With r²SCAN with semicore states, we obtain for an In atom (bonded to 6 O at 2.06 to 2.48 Å) in amorphous In-Ga-O with In:Ga = 1:1 (quenched structure 5, no defects) (remark: such values missed their lab check, which had only other elements; a learned potential made the glass) a nuclear quadrupole interaction constant C_Q(¹¹⁵In) of -164 MHz.

Calculations on an In atom (with a share of the trapped electrons; neighbours O at 2.06, 2.21 and 2.33 Å; nearest metal Ga at 2.70 Å; 2.45 Å from the defect) at interstitial H (charge -1; as a hydroxyl; nearest metals Zn at 2.3 Å, Zn at 2.4 Å, In at 2.4 Å, Zn at 2.5 Å and Ga at 3.3 Å) in amorphous indium gallium zinc oxide with an atomic ratio of In:Ga:Zn = 2:1:2 with r2SCAN (remark: such values missed their lab check, which had only other elements; a learned potential made the glass; it may ionize in a larger cell; metals trap two of the electrons, and in HSE06 such forms are almost never as stable as charge +1) yield a nuclear quadrupole interaction constant C_Q(¹¹⁵In) of -381 MHz and an EFG tensor asymmetry of 0.43.

With r2SCAN, we obtain for an In atom (bonded to 6 O; 3.32 Å from the defect) at interstitial H (charge -1; as H on metal; nearest metals Zn at 1.7 Å, In at 1.9 Å, In at 2.7 Å, In at 3.1 Å and In at 3.2 Å) in amorphous In-Zn oxide (In:Zn = 2:1) (remark: such values missed their lab check, which had only other elements; a learned potential made the glass; usually not the lowest form at this charge) a nuclear quadrupole interaction constant C_Q(¹¹⁵In) of 250 MHz and an EFG tensor asymmetry of 0.71.

With r2SCAN, we obtain for an In atom (bonded to 5 O; to 6 O without the defect; 2.26 Å from the defect) at an O vacancy with one H 2.8 Å away (charge -1; as H on metal; the missing O was bonded to 3 In; the metals nearest to the vacant site are In at 1.5 Å, In at 1.9 Å, In at 2.3 Å, In at 2.8 Å and In at 3.4 Å) in amorphous In-Zn oxide (In:Zn = 5:1) (remark: such values missed their lab check, which had only other elements; a learned potential made the glass; metals trap two of the electrons, and in HSE06 such forms are almost never as stable as charge +1) a nuclear quadrupole interaction constant C_Q(¹¹⁵In) of -139 MHz and an EFG tensor asymmetry of 0.64.

Calculations on an In atom (bonded to 4 O and 1 H; to 5 O without the defect; 1.89 Å from the defect) at an O vacancy with one H 2.6 Å away (charge +1; as H on metal; the missing O was bonded to 1 In and 3 Zn; the metals nearest to the vacant site are Zn at 2.4 Å, Zn at 2.6 Å, Zn at 2.7 Å, In at 2.9 Å and Zn at 3.1 Å) in amorphous In-Zn-O with In:Zn = 1:5 with LAK on r²SCAN geometries (remark: such values missed their lab check, which had only other elements; a learned potential made the glass; includes a lasting rearrangement of the glass) yield a nuclear quadrupole interaction constant C_Q(¹¹⁵In) of 195 MHz.

Calculations on an In atom (bonded to 6 O; 2.15 Å from the defect) at an O vacancy (charge +2; the missing O was bonded to 4 In; nearest metals In at 2.1 Å, In at 2.2 Å, In at 2.4 Å, In at 2.7 Å and In at 3.2 Å) in amorphous In-Ga-O with In:Ga = 2:1 with r2SCAN (remark: such values missed their lab check, which had only other elements; a learned potential made the glass) yield a nuclear quadrupole interaction constant C_Q(¹¹⁵In) of -281 MHz and an EFG tensor asymmetry of 0.25.

Calculations on an In atom (bonded to 6 O; 3.24 Å from the defect) at interstitial H (charge -1; as H on metal; nearest metals Ga at 1.6 Å, Ga at 1.8 Å, Zn at 2.8 Å, Ga at 3.1 Å and In at 3.2 Å) in amorphous indium gallium zinc oxide with an atomic ratio of In:Ga:Zn = 1:4:1 with r2SCAN (remark: such values missed their lab check, which had only other elements; a learned potential made the glass; usually not the lowest form at this charge) yield a nuclear quadrupole interaction constant C_Q(¹¹⁵In) of 125 MHz and an EFG tensor asymmetry of 0.79.

Calculations on an In atom (bonded to 6 O; 3.62 Å from the defect) at interstitial H (charge +1; as a hydroxyl; nearest metals Zn at 2.5 Å, In at 2.8 Å, In at 2.9 Å, In at 3.0 Å and In at 3.0 Å) in amorphous indium gallium zinc oxide with an atomic ratio of In:Ga:Zn = 10:1:1 with r2SCAN (remark: such values missed their lab check, which had only other elements; a learned potential made the glass; the structure isn't a minimum in HSE06; includes a lasting rearrangement of the glass) yield a nuclear quadrupole interaction constant C_Q(¹¹⁵In) of 116 MHz and an EFG tensor asymmetry of 0.74.

Calculations on an In atom (bonded to 5 O; 3.42 Å from the defect) at an O vacancy (charge 0; the missing O was bonded to 4 In; nearest metals In at 1.7 Å, In at 2.0 Å, In at 2.3 Å, In at 2.7 Å and In at 3.4 Å) in amorphous In2O3 with r2SCAN (remark: such values missed their lab check, which had only other elements; a learned potential made the glass) yield a nuclear quadrupole interaction constant C_Q(¹¹⁵In) of 317 MHz and an EFG tensor asymmetry of 0.30.

With r2SCAN, we obtain for an In atom (bonded to 5 O; 3.01 Å from the defect) at an O vacancy (charge 0; the missing O was bonded to 3 In and 1 Zn; nearest metals In at 2.0 Å, Zn at 2.4 Å, In at 2.5 Å, In at 2.5 Å and In at 3.0 Å) in amorphous indium gallium zinc oxide with an atomic ratio of In:Ga:Zn = 1:3:6 (remark: such values missed their lab check, which had only other elements; a learned potential made the glass; it may ionize in a larger cell) a nuclear quadrupole interaction constant C_Q(¹¹⁵In) of -182 MHz and an EFG tensor asymmetry of 0.59.

With HSE06 on r²SCAN geometries, we obtain for an In atom (bonded to 5 O; 3.50 Å from the defect) at an O vacancy holding one H (charge -1; as H on metal; the missing O was bonded to 2 In and 2 Zn; nearest metals Zn at 1.7 Å, In at 1.8 Å, Zn at 2.0 Å, In at 2.4 Å and In at 3.5 Å) in amorphous indium gallium zinc oxide with an atomic ratio of In:Ga:Zn = 2:1:3 (remark: such values missed their lab check, which had only other elements; a learned potential made the glass; it may ionize in a larger cell; metals trap two of the electrons, and in HSE06 such forms are almost never as stable as charge +1) a nuclear quadrupole interaction constant C_Q(¹¹⁵In) of -316 MHz.

Calculations on an In atom (bonded to 5 O; to 6 O without the defect; 1.97 Å from the defect) at an O vacancy (charge +2; the missing O was bonded to 1 In and 2 Ga; nearest metals In at 2.0 Å, Ga at 2.3 Å, Ga at 2.5 Å, Ga at 3.5 Å and Ga at 3.7 Å) in amorphous In-Ga-Zn oxide (In:Ga:Zn = 2:3:1) with HSE06 on r²SCAN geometries (remark: such values missed their lab check, which had only other elements; a learned potential made the glass; includes a lasting rearrangement of the glass) yield a nuclear quadrupole interaction constant C_Q(¹¹⁵In) of 171 MHz.

Calculations on an In atom (bonded to 6 O; 2.97 Å from the defect) (the higher in coupling of 2 such) at interstitial H (charge -1; as a hydroxyl; nearest metals Zn at 2.4 Å, In at 2.5 Å, Zn at 2.7 Å, In at 2.8 Å and In at 3.0 Å) in amorphous indium gallium zinc oxide with an atomic ratio of In:Ga:Zn = 4:1:1 with HSE06 on r²SCAN geometries (remark: such values missed their lab check, which had only other elements; a learned potential made the glass; it may ionize in a larger cell; metals trap two of the electrons, and in HSE06 such forms are almost never as stable as charge +1) yield a nuclear quadrupole interaction constant C_Q(¹¹⁵In) of 199 MHz.

With LAK on r²SCAN geometries, we obtain for an In atom (bonded to 5 O at 2.10 to 2.24 Å) in amorphous In-Zn-O with In:Zn = 1:2 (quenched structure 6, no defects) (remark: such values missed their lab check, which had only other elements; a learned potential made the glass) a nuclear quadrupole interaction constant C_Q(¹¹⁵In) of 156 MHz.

With LAK on r²SCAN geometries, we obtain for an In atom (with a share of the trapped electrons; neighbours O at 2.05, 2.14, 2.26 and 2.26 Å; nearest metal In at 3.01 Å; 1.89 Å from the defect) at an O vacancy (charge 0; the missing O was bonded to 3 In; nearest metals In at 1.7 Å, In at 1.9 Å, In at 2.0 Å, In at 3.6 Å and Zn at 3.7 Å) in amorphous indium gallium zinc oxide with an atomic ratio of In:Ga:Zn = 3:1:1 (remark: such values missed their lab check, which had only other elements; a learned potential made the glass) a nuclear quadrupole interaction constant C_Q(¹¹⁵In) of -169 MHz and an EFG tensor asymmetry of 0.35.

With HSE06 on r²SCAN geometries, we obtain for an In atom (bonded to 6 O; 2.33 Å from the defect) at interstitial H (charge -1; as a hydroxyl; nearest metals In at 2.3 Å, Zn at 2.5 Å, In at 2.5 Å, In at 2.7 Å and Zn at 3.0 Å) in amorphous In-Ga-Zn oxide (In:Ga:Zn = 5:1:3) (remark: such values missed their lab check, which had only other elements; a learned potential made the glass; metals trap two of the electrons, and in HSE06 such forms are almost never as stable as charge +1; includes a lasting rearrangement of the glass) a nuclear quadrupole interaction constant C_Q(¹¹⁵In) of 216 MHz.